Computed values

gaseous SiF3(Me-amd)⁺, doublet, cation of: (N,N'-dimethylacetamidinato)trifluorosilane by ωB97X-D3(BJ) -> narrowest F–Si–N angle 88 deg, ∠(F–Si–N)_max 158 deg, N–Si–N angle 64 deg
gaseous SiF3(Me-amd)⁻, doublet, anion of: (N,N'-dimethylacetamidinato)trifluorosilane by ωB97X-D3(BJ) (remark: the ion is at best metastable) -> narrowest F–Si–N angle 93 deg, ∠(F–Si–N)_max 165 deg, N–Si–N angle 72 deg